First-principles data

Ni6SnSb [R-3m], SL with (m, n) = (2, 2) by PBEsol+DMFT => theoretical VBM–CBM gap 0.0 eV
Pt3Mg2In [P4/mmm] by r²SCAN => theoretical VBM–CBM gap 0.0 eV
HfZrFeNi [Amm2] by HSE06 => theoretical VBM–CBM gap 0.0 eV
TlAgSe [P4/nmm] by rev-vdW-DF2 => theoretical VBM–CBM gap 0.2 eV
VCo2Si3 [R3m] by PBEsol => theoretical VBM–CBM gap 0.0 eV
TlRbLi2Te2 [P4mm] by CAM-B3LYP => theoretical VBM–CBM gap 4.5 eV
Zn2Sn2Ge2P2BiAs [P1], SL with (m, n) = (2, 2) by PBEsol => theoretical VBM–CBM gap 0.0 eV
LaYAg2 [Fm-3m] by HSE06 => theoretical VBM–CBM gap 0.0 eV
Sr3MgSe2S2 [P4mm], SL with (m, n) = (4, 4) by DD-r2SCANH => theoretical VBM–CBM gap 3.5 eV
Sr2Ca4SeTe5 [C2/m] by PBEsol => theoretical VBM–CBM gap 1.4 eV
HfNbPt2Si2 [Pmn21] by LDA (VWN) => theoretical VBM–CBM gap 0.0 eV
LiMgYAg [F-43m], SL with (m, n) = (1, 1) by HSE06 => theoretical VBM–CBM gap 0.0 eV
Ti4CrMoCo2 [P4/mmm], 1 + 1 superlattice by HSEsol => theoretical VBM–CBM gap 0.0 eV
Ga2Se2Te [I41md] by HSE06 => theoretical VBM–CBM gap 2.7 eV
Lu2SbBi [R-3m] by revTPSS => theoretical VBM–CBM gap 0.0 eV
scheelite calcium tungsten oxide by TPSSh => theoretical VBM–CBM gap 5.1 eV
VAgAu [Cm], SL with (m, n) = (1, 1) by HSE06 => theoretical VBM–CBM gap 0.0 eV
Zr2CuAsP [P3m1], SL with (m, n) = (2, 2) by HSE06 => theoretical VBM–CBM gap 0.0 eV
Ba2Au3Al4As [P-4m2] by r2SCAN+rVV10 => theoretical VBM–CBM gap 0.0 eV
TaZn3 [P-6m2] by LDA => theoretical VBM–CBM gap 0.0 eV
Y2GaSn2 [Immm] by HISS => theoretical VBM–CBM gap 0.0 eV
ZrNbGa [P4/nmm] by r²SCAN => theoretical VBM–CBM gap 0.0 eV
BaCuAs [Cmcm] by PBEsol => theoretical VBM–CBM gap 0.0 eV
ZrTaV4 [F-43m], SL with (m, n) = (1, 1) by LDA => theoretical VBM–CBM gap 0.0 eV
orthorhombic lanthanum tantalate by GW (G0W0 from r2SCAN) => theoretical VBM–CBM gap 5.2 eV
SrCuAlN [P4/nmm] by HSE06 => theoretical VBM–CBM gap 0.0 eV
Y2NiRh [Pmma], 1 + 1 superlattice by PBEsol => theoretical VBM–CBM gap 0.0 eV
Fe4InGa [P-3m1], 1 + 1 superlattice by TASK => theoretical VBM–CBM gap 0.0 eV
CdHgTe2 [P4/mmm], 1 + 1 superlattice by HSE12s => theoretical VBM–CBM gap 0.0 eV
Mn4Fe2AlGa [Pmmm], 2 + 2 superlattice by PBEsol+DMFT => theoretical VBM–CBM gap 0.0 eV
La2NiPtCu4 [Pm], SL with (m, n) = (1, 1) by OFR2 => theoretical VBM–CBM gap 0.0 eV
PtMn2Ni2 [P4/m], 1 + 1 superlattice by TPSS => theoretical VBM–CBM gap 0.0 eV